With r2SCAN+rVV10 on rev-vdW-DF2 geometries, we obtain for an ordered monolayer of the carboxylic acid C12H25NO2 (R-COOH → RCOO* + ½ H2, R = 11-aminoundecyl) on bare Cu(100) (5.26 molecules per nm², 2 per cell) (remark: not checked against measurements) a reaction energy per molecule relative to the uncoated surface and gas-phase molecules (negative = favorable) of -2.22 eV and a bare-substrate work function of 4.66 eV.